Simulation summary

* ZnO (P63mc) with Mo on 6.25% of the Zn sites (2.6×10²¹ cm⁻³), periodic array of neutral dopants, at the undoped r2SCAN lattice, site symmetry m, no spin-orbit coupling: TASK on r2SCAN geometries (remark: not checked against measurements; another form is close in energy, and other methods may prefer it; dopant states pin the Fermi level, so the carrier count is an estimate) calculated mean energy of the second-lowest majority-spin impurity band in the gap (above the valence band edge) 1.73 eV, calculated bottom of the second-lowest majority-spin impurity band in the gap (above the valence band edge) 1.63 eV, calculated top of the second-lowest majority-spin impurity band in the gap (above the valence band edge) 1.80 eV, filling of the second-lowest majority-spin impurity band in the gap 100 %, share on Mo of the second-lowest majority-spin impurity band in the gap 74 %, share on Mo's neighbors of the second-lowest majority-spin impurity band in the gap 17 %